DFT results

With r²SCAN, we obtain for Zn$_6$S$_3$Te$_2$Se (#5) an average nearest-neighbor distance around Te (CN = 4) of 2.591 angstrom and an average nearest-neighbor distance around Se (CN = 4) of 2.453 angstrom.

Calculations on MgCd3Te3Se (Pm) with r²SCAN yield an average nearest-neighbor distance around Te (CN = 4) of 2.817 angstrom.

With GGA-PBEsol, we obtain for ordered Hg$_{0.2}$Zn$_{0.8}$Te$_{0.2}$S$_{0.8}$ (#1) an average nearest-neighbor distance around Te (CN = 4) of 2.628 angstrom.

With r²SCAN, we obtain for Ag2ZnSiS2TeSe (Cm) an average nearest-neighbor distance around Te (CN = 4) of 2.686 angstrom and an average nearest-neighbor distance around Se (CN = 4) of 2.521 angstrom.

With r²SCAN, we obtain for MgCu$_2$SiS$_2$Te$_2$ (#5) an average nearest-neighbor distance around Te (CN = 4) of 2.626 angstrom.

Calculations on Sn$_2$Bi$_2$Te$_2$S$_3$ (#8) with r²SCAN yield an average nearest-neighbor distance around Te (CN = 4) of 3.070 angstrom and an average nearest-neighbor distance around S (CN = 4) of 2.888 angstrom.

With HSE, we obtain for AgGaTeS (#24) an average nearest-neighbor distance around Te (CN = 4) of 2.692 angstrom.